First-principles data

According to HSE06, F on O's site next to a vacancy of O in alpha-quartz SiO2 in P3221 (net spin 1 μB at charge 0 and 0 μB at charge -1, in a metastable form at charge 0) (remark: it has rearranged away from the named sites; such values missed their lab check) has an energy released on relaxing charge state 0 from the equilibrium geometry of charge state -1 to its own of 2.41 eV and an energy released on relaxing charge state -1 from the equilibrium geometry of charge state 0 to its own of 3.34 eV.
At the HSE06 level, Be on Ga's site next to Zn on Ga's site in wurtzite GaN in P63mc (net spin 1 μB at charge +1 and 0 μB at charge 0) (remark: one charge is never the lowest (negative U); from an extrapolated curve; such values missed their lab check) shows an energy released on relaxing charge state +1 from the equilibrium geometry of charge state 0 to its own of 1.06 eV and a S_HR in charge state +1, from the geometry of charge state 0 of 20.
According to HISS, the (Si_C–Fᵢ) defect complex in 4H-CSi (at the h site of C, total magnetic moment 0 μ_B for q = +1 and 1 μ_B for q = 0, metastable configuration for q = +1) (remark: one charge is never the lowest (negative U); such values missed their lab check) has an energy released on relaxing charge state +1 from the equilibrium geometry of charge state 0 to its own of 1.83 eV.
According to HSE06, Co_Ti in rutile (O₂Ti) (total magnetization (μB): 3 for q = +2, 2 for q = +1) (remark: the same atoms are lower as another defect; one charge is never the lowest (negative U); depends on the cell's size; from an extrapolated curve; such values missed their lab check) has an energy released on relaxing charge state +2 from the equilibrium geometry of charge state +1 to its own of 1.01 eV and a S_HR in charge state +2, from the geometry of charge state +1 of 38.
At the r2SCAN level, Ni_Y in cubic O₃Y₂ (6-coordinate Y site, mean Y–O bond length 2.28 Å, spin-only moments 2 μB (charge -1) and 1 μB (charge -2), charge -2 in a higher-lying local minimum) (remark: such values missed their lab check) shows an energy released on relaxing charge state -1 from the equilibrium geometry of charge state -2 to its own of 1.94 eV.
According to HSE06, Sr_Hf in polar orthorhombic HfO₂ in Pca2₁ (total magnetization (μB): 0 for q = 0, 1 for q = -1) (remark: a lower electronic state was found; one charge is never the lowest (negative U); such values missed their lab check) has an energy released on relaxing charge state 0 from the equilibrium geometry of charge state -1 to its own of 2.14 eV, a S_HR in charge state 0, from the geometry of charge state -1 of 59, an effective phonon frequency ħΩ for charge state 0 in the 0/-1 configuration coordinate diagram of 33 meV and an effective phonon frequency ħΩ for charge state -1 in the 0/-1 configuration coordinate diagram of 24 meV.
According to r2SCAN, C_O in cubic MgO in Fm3̄m (total magnetization (μB): 2 for q = +2, 3 for q = +1) (remark: one charge is never the lowest (negative U); from an extrapolated curve; such values missed their lab check) has an energy released on relaxing charge state +2 from the equilibrium geometry of charge state +1 to its own of 2.15 eV and an energy released on relaxing charge state +1 from the equilibrium geometry of charge state +2 to its own of 5.94 eV.
According to HSE06, Pd_Zr in monoclinic O₂Zr in P2₁/c (overall spin moment 1 μB when the defect charge is -1, 0 μB when it is -2, metastable arrangement when it is -2) (remark: a lower electronic state was found; such values missed their lab check) has an energy released on relaxing charge state -1 from the equilibrium geometry of charge state -2 to its own of 1.04 eV, a S_HR in charge state -1, from the geometry of charge state -2 of 23, an effective phonon frequency ħΩ for charge state -1 in the -1/-2 configuration coordinate diagram of 40 meV, an energy released on relaxing charge state -2 from the equilibrium geometry of charge state -1 to its own of 1.05 eV, a S_HR in charge state -2, from the geometry of charge state -1 of 25 and an effective phonon frequency ħΩ for charge state -2 in the -1/-2 configuration coordinate diagram of 36 meV.
According to HSE06, v_Al in cubic AlAs (overall spin moment 2 μB when the defect charge is +1, 3 μB when it is 0, metastable arrangement when it is +1) (remark: the same atoms are lower as another defect; may be a broken-symmetry spin state; the spin is unsure; such values missed their lab check) has an energy released on relaxing charge state +1 from the equilibrium geometry of charge state 0 to its own of 0.18 eV, a S_HR in charge state +1, from the geometry of charge state 0 of 15, an effective phonon frequency ħΩ for charge state +1 in the +1/0 configuration coordinate diagram of 10 meV, an energy released on relaxing charge state 0 from the equilibrium geometry of charge state +1 to its own of 0.23 eV, a S_HR in charge state 0, from the geometry of charge state +1 of 19 and an effective phonon frequency ħΩ for charge state 0 in the +1/0 configuration coordinate diagram of 11 meV.
According to HISS, Na on Al's site in alpha-Al2O3 in R-3c (net spin 2 μB at charge 0 and 1 μB at charge -1) (remark: such values missed their lab check) has an energy released on relaxing charge state 0 from the equilibrium geometry of charge state -1 to its own of 1.47 eV, a S_HR in charge state 0, from the geometry of charge state -1 of 20, an effective phonon frequency ħΩ for charge state 0 in the 0/-1 configuration coordinate diagram of 64 meV, an energy released on relaxing charge state -1 from the equilibrium geometry of charge state 0 to its own of 1.68 eV, a S_HR in charge state -1, from the geometry of charge state 0 of 22 and an effective phonon frequency ħΩ for charge state -1 in the 0/-1 configuration coordinate diagram of 69 meV.
According to r2SCAN, the (C_Si–Hᵢ) defect complex in zinc blende Si₀.₅Ge₀.₅ (ordered compound, not a random alloy, M_tot(q = +1) = 0 μB, M_tot(q = 0) = 1 μB) (remark: the same atoms are lower as another defect; one charge would lose its carrier to a band; such values missed their lab check) has an energy released on relaxing charge state +1 from the equilibrium geometry of charge state 0 to its own of 0.09 eV, a S_HR in charge state +1, from the geometry of charge state 0 of 4.8, an effective phonon frequency ħΩ for charge state +1 in the +1/0 configuration coordinate diagram of 19 meV, an energy released on relaxing charge state 0 from the equilibrium geometry of charge state +1 to its own of 0.08 eV, a S_HR in charge state 0, from the geometry of charge state +1 of 4.5 and an effective phonon frequency ħΩ for charge state 0 in the +1/0 configuration coordinate diagram of 18 meV.
At the HISS level, v_Ge in rutile GeO₂ in P4₂/mnm (total magnetization (μB): 2 for q = 0, 1 for q = -1) (remark: the same atoms are lower as another defect; such values missed their lab check) shows an energy released on relaxing charge state 0 from the equilibrium geometry of charge state -1 to its own of 1.33 eV, a S_HR in charge state 0, from the geometry of charge state -1 of 29, an effective phonon frequency ħΩ for charge state 0 in the 0/-1 configuration coordinate diagram of 40 meV, an energy released on relaxing charge state -1 from the equilibrium geometry of charge state 0 to its own of 1.63 eV, a S_HR in charge state -1, from the geometry of charge state 0 of 34 and an effective phonon frequency ħΩ for charge state -1 in the 0/-1 configuration coordinate diagram of 43 meV.